Within vdW-DF3-opt2, Ba4Cu (space group P63/mmc) is found to have an average volume per atom of 48.9 Å3/atom.
Within r2SCAN meta-GGA, Ba2GaGeP (space group P21/m) is found to have a formation enthalpy of -0.87 eV atom⁻¹.
AsTeS2 (space group P1) was studied in r2SCAN meta-GGA, where its crystal density equals 3.33 g/cm^3 and its energy relative to competing phases equals 49 meV atom⁻¹.
The (10-1) face of InRuO4 (space group P2/c) was studied in r2SCAN meta-GGA, where its γ_surf equals 1.28 J/m2.
The (001) surface of θ-CuGa2 (space group P4/mmm) was studied in r2SCAN meta-GGA, where its γ_surf equals 1.14 J/m2.
PdCd8Zn7Sn16Sb32 (space group P-4) was studied in r2SCAN+rVV10, where its average volume per atom equals 32.6 Å3/atom.
Sr2ZnSi2O7 (space group P-421m) was studied in r2SCAN meta-GGA, where its average volume per atom equals 13.8 Å3/atom.
MgZn15Ga8O16N8 (space group P1) was studied in B3LYP, where its calculated energy band gap equals 2.94 eV.
Sc35FeSb18P18 (space group P3m1) was studied in DFT (PBEsol), where its net magnetization equals 0.00 Bohr magnetons per atom.
Within r2SCAN meta-GGA, the (001) face of PrZr6Sb7O24 (space group P1) is found to have a γ_surf of 0.78 J/m2.
Within r2SCAN meta-GGA, Co4B3 (space group C2/c) is found to have a shear modulus of 132 GPa and a modulus of elasticity of 339 GPa.
Within r2SCAN meta-GGA, the (105) face of Ta3Os2 (space group I4/mmm) is found to have an electron work function of 4.62 eV.